DFT results

HSE06-D3(BJ)//r2SCAN+rVV10 with a CCSD(T) cluster correction gives the reaction N-H* + AlMe3 → N-AlMe2* + CH4 (first ligand exchange) on NH2-terminated α-cristobalite SiO2(101) (4.9 groups per nm²) (cell area 1.63 nm²) (remark: r2SCAN+rVV10 missed its lab check on barriers; the surface is metastable, as it has a lower form) an activation barrier (from the adsorbed state) of 1.41 eV, a transition-state energy (relative to the separated reactants) of -0.16 eV and a reverse barrier (from the adsorbed products) of 1.62 eV.
HSE06 on r2SCAN geometries gives a Zn atom (bonded to 4 O; 2.75 Å from the defect) at an O vacancy holding one H (charge -1; as H on metal; the missing O was bonded to 1 Ga and 2 Zn; nearest metals Ga at 1.8 Å, Zn at 2.3 Å, Zn at 2.7 Å, In at 3.1 Å and Ga at 3.8 Å) in underdense amorphous InGaZnO4 of density 4.75 g/cm³ (remark: such values missed their lab check; a learned potential made the glass; metals trap two of the electrons, and in HSE06 such forms are almost never as stable as charge +1) a quadrupole coupling C_Q of ⁶⁷Zn of 26.7 MHz.